crystal, system, method, remark, result
K + Pb system (two neutral atoms in free space), "state: lowest found, energy reference: free atoms", scalar-relativistic PBE0, not checked against measurements, interaction energy ΔE_int at 0.3 Å 8952.1 eV; interaction energy ΔE_int at 0.35 Å 6037.2 eV; interaction energy ΔE_int at 0.4 Å 4181.9 eV; interaction energy ΔE_int at 0.45 Å 2972.0 eV; interaction energy ΔE_int at 0.5 Å 2173.5 eV; interaction energy ΔE_int at 0.6 Å 1242.7 eV
Kr + Sr system (two neutral atoms in free space), "state: lowest found, energy reference: free atoms", scalar-relativistic CCSD(T), "not checked against measurements; less sure, as one determinant describes the pair poorly", interaction energy ΔE_int at 1.1 Å 139.0 eV; interaction energy ΔE_int at 1.2 Å 98.65 eV
Ag + Pb system (two neutral atoms in free space), "state: lowest found, energy reference: free atoms", scalar-relativistic Hartree-Fock, "not checked against measurements; lacks spin-orbit coupling, which matters here", interaction energy ΔE_int at 1.2 Å 144.9 eV; interaction energy ΔE_int at 1.3 Å 94.32 eV; interaction energy ΔE_int at 1.4 Å 61.28 eV; interaction energy ΔE_int at 1.5 Å 39.89 eV; interaction energy ΔE_int at 1.6 Å 25.98 eV; interaction energy ΔE_int at 1.8 Å 10.92 eV
Mg + Zn system (two neutral atoms in free space), "state: lowest found, energy reference: free atoms", scalar-relativistic ωB97M-V, not checked against measurements, interaction energy ΔE_int at 0.5 Å 717.7 eV; interaction energy ΔE_int at 0.6 Å 417.1 eV; interaction energy ΔE_int at 0.7 Å 255.6 eV; interaction energy ΔE_int at 0.8 Å 154.5 eV; interaction energy ΔE_int at 0.9 Å 94.11 eV; interaction energy ΔE_int at 1 Å 59.33 eV
an isolated pair of neutral Ti and Tl atoms, "lowest electronic state found, relative to the separate atoms", scalar-relativistic Hartree-Fock, "not checked against measurements; lacks spin-orbit coupling, which matters here", interaction energy ΔE_int at 1.6 Å 20.45 eV; interaction energy ΔE_int at 1.8 Å 10.02 eV; interaction energy ΔE_int at 2 Å 4.761 eV; interaction energy ΔE_int at 2.2 Å 2.163 eV; interaction energy ΔE_int at 2.4 Å 0.942 eV
an isolated pair of neutral As and Y atoms, "lowest electronic state found, relative to the separate atoms", scalar-relativistic LDA, not checked against measurements, interaction energy ΔE_int at 1.3 Å 43.98 eV; interaction energy ΔE_int at 1.4 Å 28.31 eV; interaction energy ΔE_int at 1.5 Å 18.04 eV; interaction energy ΔE_int at 1.6 Å 10.70 eV; interaction energy ΔE_int at 1.8 Å 2.316 eV; interaction energy ΔE_int at 2 Å -1.941 eV
Xe + Ba system (two neutral atoms in free space), "state: lowest found, energy reference: free atoms", scalar-relativistic PBE0, not checked against measurements, interaction energy ΔE_int at 0.8 Å 819.5 eV; interaction energy ΔE_int at 0.9 Å 533.5 eV; interaction energy ΔE_int at 1 Å 356.9 eV; interaction energy ΔE_int at 1.1 Å 247.9 eV; interaction energy ΔE_int at 1.2 Å 177.1 eV; interaction energy ΔE_int at 1.3 Å 128.9 eV
an isolated pair of neutral B and Hf atoms, "lowest electronic state found, relative to the separate atoms", scalar-relativistic MP2, "not checked against measurements; lacks spin-orbit coupling, which matters here; less sure, as one determinant describes the pair poorly", interaction energy ΔE_int at 1.2 Å 13.70 eV; interaction energy ΔE_int at 1.3 Å 8.052 eV; interaction energy ΔE_int at 1.6 Å -0.208 eV
He + Ir system (two neutral atoms in free space), "state: lowest found, energy reference: free atoms", scalar-relativistic Hartree-Fock, "not checked against measurements; lacks spin-orbit coupling, which matters here", interaction energy ΔE_int at 1.2 Å 7.216 eV; interaction energy ΔE_int at 1.3 Å 4.800 eV; interaction energy ΔE_int at 1.4 Å 3.412 eV; interaction energy ΔE_int at 1.5 Å 2.475 eV; interaction energy ΔE_int at 1.6 Å 1.792 eV; interaction energy ΔE_int at 1.8 Å 1.080 eV
Ta + Os system (two neutral atoms in free space), "state: lowest found, energy reference: free atoms", scalar-relativistic Hartree-Fock, not checked against measurements, interaction energy ΔE_int at 1 Å 272.6 eV
H + V system (two neutral atoms in free space), "state: lowest found, energy reference: free atoms", scalar-relativistic PBE0, not checked against measurements, interaction energy ΔE_int at 0.6 Å 37.30 eV; interaction energy ΔE_int at 0.7 Å 21.88 eV; interaction energy ΔE_int at 0.8 Å 12.98 eV; interaction energy ΔE_int at 0.9 Å 7.425 eV; interaction energy ΔE_int at 1 Å 3.790 eV; interaction energy ΔE_int at 1.1 Å 1.362 eV
Sn + Te system (two neutral atoms in free space), "state: lowest found, energy reference: free atoms", scalar-relativistic MP2, not checked against measurements, interaction energy ΔE_int at 0.9 Å 477.2 eV; interaction energy ΔE_int at 1 Å 301.6 eV; interaction energy ΔE_int at 1.1 Å 191.5 eV; interaction energy ΔE_int at 1.2 Å 123.1 eV; interaction energy ΔE_int at 1.3 Å 80.06 eV; interaction energy ΔE_int at 1.4 Å 52.35 eV
Cr + Ba system (two neutral atoms in free space), "state: lowest found, energy reference: free atoms", scalar-relativistic CCSD(T), not checked against measurements, interaction energy ΔE_int at 0.9 Å 257.7 eV; interaction energy ΔE_int at 1 Å 161.7 eV; interaction energy ΔE_int at 1.1 Å 104.8 eV; interaction energy ΔE_int at 1.2 Å 69.72 eV; interaction energy ΔE_int at 1.3 Å 45.89 eV; interaction energy ΔE_int at 1.4 Å 30.41 eV
an isolated pair of neutral Be and Pb atoms, "lowest electronic state found, relative to the separate atoms", scalar-relativistic MP2, not checked against measurements, interaction energy ΔE_int at 0.7 Å 204.8 eV
an isolated pair of neutral Ne and Sr atoms, "lowest electronic state found, relative to the separate atoms", scalar-relativistic ωB97M-V, not checked against measurements, interaction energy ΔE_int at 1.8 Å 3.234 eV; interaction energy ΔE_int at 2 Å 1.510 eV; interaction energy ΔE_int at 2.2 Å 0.762 eV; interaction energy ΔE_int at 2.4 Å 0.433 eV; interaction energy ΔE_int at 2.6 Å 0.274 eV; interaction energy ΔE_int at 2.8 Å 0.183 eV
Cl + Hg system (two neutral atoms in free space), "state: lowest found, energy reference: free atoms", scalar-relativistic MP2, not checked against measurements, interaction energy ΔE_int at 1.6 Å 10.29 eV; interaction energy ΔE_int at 1.8 Å 3.169 eV; interaction energy ΔE_int at 2 Å 0.253 eV; interaction energy ΔE_int at 2.2 Å -0.735 eV